[GGA-PBEsol] CaRuCuSi2, (100) film, about 8 Å thick, with La for the outermost Ca (remark: doubtful): density of states within about 0.2 eV of the Fermi energy = 0.538 states/eV per atom
[HISS] Ni3Sn2Sb (Cmcm), (100) surface, 17.7 Å film: vacuum work function = 4.72 eV
[r2SCAN meta-GGA] Sr2MgZnBi4 (I-4m2), (100) surface, 4.5 Å film: EA = 3.55 eV
[r2SCAN meta-GGA] Tl3In2I5 (100) surface (C2/m), 14.0-Å-thick slab (remark: doubtful: the cells may differ in a second way, such as a distortion that only some of them made, so their differences needn't come from the stated change): EA = 3.20 eV
[SevenNet-0+D3(BJ) (machine-learned potential)] Ba2AlGa3O8 (P3): ΔHf = -2.50 eV/atom
[SG4] Mn6CoNiP8 (Cm): density of states within about 0.4 eV of the Fermi energy = 0.637 states/eV per atom
[PET-OMat-S+D3(BJ) (machine-learned potential)] Ge6SnSi3C6 (Pm): atomic volume = 14.0 Å³ per atom
[DFT-LDA] RhPdZnGa, (110) film, about 8 Å thick, with Sn for the outermost Ga: density of states within about 0.2 eV of the Fermi energy = 0.302 states/eV per atom